{"formula": "FeMn3Pd3", "sg": "No. 1", "xc": "HSE", "density of states within about 0.4 eV of the Fermi energy [states/eV per atom]": 0.404, "largest on-site spin moment [Bohr magnetons]": 4.316}